When ZrPt8 (I4/mmm) is calculated with HSE06 hybrid DFT, the atomic volume is 15.6 Å^3/atom.

When KRb3I4Br2Cl2 (P1) is calculated with DFT (PBEsol), the electron band mass is 0.71 m₀.

When the Au-In-Ga compound AuInGa<sub>2</sub> (P4/mmm) (on the lattice of AuInSn2) is calculated with r2SCAN meta-GGA, the (ρλ)_c is 12.27 10⁻¹⁶ Ω m².

When Ga<sub>3</sub>B<sub>2</sub>NAs<sub>4</sub> (R3m) is calculated with r2SCAN meta-GGA, the lowest zone-center optical phonon frequency (negative if imaginary) is 55.22 cm⁻¹.

We ran HSE06 hybrid DFT on SnPtS<sub>3</sub>Se (Cm) and found that its calculated E<sub>g</sub> (direct) is 1.859 eV.

When Li<sub>2</sub>TlPO<sub>4</sub> (I-42m) (-1.5% uniaxial strain along [100]) is calculated with DFT (PBEsol), the elastic strain energy is 0.501 meV per atom and the uniaxial stress σ (positive in tension) is -0.766 GPa.

When MgYNO (P4/mmm) is calculated with MACE-MPA-0 (machine-learned potential), the elastic tensor component C<sub>44</sub> is 115.8 GPa, the ν<sub>H</sub> is 0.205, the longitudinal wave velocity of the polycrystalline aggregate is 8.121 km s⁻¹, the aggregate shear-wave velocity V<sub>S</sub> is 4.948 km s⁻¹ and the θ<sub>D</sub>^el is 696.9 K.

We ran r2SCAN meta-GGA on SrCd2O3 (Immm) (on the lattice of SrZn2O3) and found that its average distance from each atom to its closest neighbor is 2.130 Å and its mean distance between the cadmium site and the 5 closest atoms is 2.131 Å.

We ran CAM-B3LYP on NaAlAsH (P6<sub>3</sub>mc) (on the lattice of NaAlPH) and found that its calculated E<sub>g</sub> (direct) is 6.592 eV.

We ran DFT (PBEsol) on potassium barium antimonide (KBaSb) (P6<sub>3</sub>/mmc) and found that its atomic volume is 37.4 Å^3/atom.

We ran r2SCAN meta-GGA on LuInB<sub>2</sub>O<sub>6</sub> (R-3) and found that its lowest zone-center optical phonon frequency (negative if imaginary) is 129.6 cm⁻¹, its orientation-averaged phonon thermal conductivity at room temperature is 10.81 W/m-K, its lattice contribution to the thermal conductivity normal to the c axis at room temperature is 11.09 W/m-K, its phonon thermal conductivity along the c-axis at room temperature is 10.24 W/m-K and its lattice thermal conductivity (κ<sub>xx</sub> + κ<sub>yy</sub> + κ<sub>zz</sub>)/3 at room temperature with one isotope per element is 10.93 W/m-K.

When Mn5S4Se (Cm) is calculated with HSE06 hybrid DFT (remark: not the ground state), the atomic volume is 23.6 Å^3/atom.